formula, space group, case, theory, ionization potential [eV]
monoclinic barium bismuthate, C2/m, "(20-1) slab, half a plane of Bi termination above O, from the bulk band edges", DFT-r2SCAN, 3.3
Rb2SnAs2, Ibam, "(130) surface, ending in Rb over half a plane of As and As, from the bulk band edges", DFT-HSE06, 2.8